First-principles data

DFT (r2SCAN) run on As dangling bond (backed by one Al, one Ga and one In) with added NH2 near the interface of Al2O3 on As-terminated In0.5Ga0.5As(001), top interface Al2O3/In0.5Ga0.5As(001) with As termination, no. 1, 1.1 Å on the In0.5Ga0.5As side (remark: one site in one model; the site was built around H, so may be tight; a lower structure may be missing; the passivant also bonds to other atoms; not checked against measurements) finished: free-radical NH2 binding energy (positive for binding), total charge 0 unchanged = 2.89 eV, Eb (positive = bound) vs. free NH2 radical, EF = E_VBM of In0.5Ga0.5As = 2.61 eV, NH2-radical binding energy, positive if bound, Fermi level at the gap center of In0.5Ga0.5As = 2.71 eV, binding energy (positive if bound) relative to a free NH2 radical, Fermi level at the CBM of In0.5Ga0.5As = 2.80 eV
hybrid DFT (HSE06) run on a Ga dangling bond (backed by three N) with added NH2 near the interface of Si3N4 on the polar faces of GaN, 0.6 Å into the GaN from interface 1, the Ga face, (0001), of GaN against Si3N4 (remark: one site in one model; the site was built around H, so may be tight; a lower structure may be missing; the passivant also bonds to other atoms; its depth differs with its charge; not checked against measurements) finished: free-radical NH2 binding energy (positive for binding), total charge 0 unchanged = 4.54 eV, Eb (positive = bound) vs. free NH2 radical, EF = E_VBM of GaN = 1.89 eV, NH2-radical binding energy, positive if bound, Fermi level at the gap center of GaN = 3.49 eV
hybrid DFT (HSE06) run on Ga dangling bond with three N back-bonds and added NH2 near the SiO2 interface on the polar faces of GaN, 0.7 Å deep in GaN, interface 1, Ga-face (0001) GaN/SiO2 (remark: one site in one model; the site was built around H, so may be tight; a lower structure may be missing; the passivant also bonds to other atoms; its depth differs with its charge; not checked against measurements) finished: free-radical NH2 binding energy (positive for binding), total charge 0 unchanged = 4.05 eV, Eb (positive = bound) vs. free NH2 radical, EF = E_VBM of GaN = 2.47 eV, NH2-radical binding energy, positive if bound, Fermi level at the gap center of GaN = 2.65 eV, binding energy (positive if bound) relative to a free NH2 radical, Fermi level at the CBM of GaN = 4.05 eV
DFT (r2SCAN) run on Si dangling bond (backed by two Si and one O) with added NH2 near the interface of HfO2/SiO2 on Si(001), 0.5 Å from the bottom SiO2/Si(001) interface (interface 4), on the Si side (remark: one site in one model; the site was built around H, so may be tight; a lower structure may be missing; its depth differs with its charge; not checked against measurements) finished: free-radical NH2 binding energy (positive for binding), total charge 0 unchanged = 4.29 eV, ΔEb (positive if bound) relative to a free NH2 radical for EF = E_VBM(Si) = 4.29 eV, ΔEb (positive if bound) vs. free •NH2, EF = (E_VBM + E_CBM)/2 of Si = 4.29 eV, binding energy (positive if bound) relative to a free NH2 radical, Fermi level at the CBM of Si = 4.29 eV